Simulation summary

the reaction Mo(CH2CHCH2)Cp(CO)2* → Mo(cyclo[CCHCHCHCH])(CH2CHCH2)(CO)2* + H* on Mo(321) precovered with 10.8 H per nm² (1.67 nm² cell) was studied in harmonic transition-state theory on RPBE//rev-vdW-DF2 (remark: an adsorbate's ring lies on the surface, and has nearly left its metal; the barrier may be too high, as the path starts above the reactants' lowest state; the barrier may be too low, as DFT didn't follow the whole path; may be too fast, as any rise to the separated fragments isn't counted; the reactant is unbound in this method, so this means little), where its log10 of the forward rate constant in s⁻¹ (200 °C) equals 11.0, its log10 of the forward rate constant in s⁻¹ (300 °C) equals 11.6 and its log10 of the forward rate constant in s⁻¹ (400 °C) equals 12.0.
Within r2SCAN+rVV10, one adsorbed In atom on an Nb(110) substrate (remark: this method missed its lab check on barriers) is found to have a hopping diffusion barrier in the easiest direction of 0.127 eV.
Zr-doped GaAs (F-43m, 6.25% of Ga sites substituted, 1.4×10²¹ cm⁻³) (neutral dopants in a periodic supercell, undoped r2SCAN lattice parameters, without SOC) was studied in HSE06 on r2SCAN geometries (remark: not checked against measurements; one dopant per cell can't show mixed charge states), where its number of free carriers per dopant in the host's bands equals 0.00.
Within HSE06-D3(BJ), the band of the rock of CH3 bonded to Si (the highest in wavenumber of 3 such; 3 modes per cell) at the reacting site after the step N-H* + SiMe3(NMe2) → N-SiMe3* + HNMe2 on β-Si₃N₄(101̄0) with 4.5 NH₂/nm² and 4.5 NH/nm² (cell area 1.3 nm²) (remark: such values missed their lab check in r2SCAN+rVV10; the product may have lower forms) is found to have a harmonic wavenumber (intensity-weighted mean) of 861 cm-1.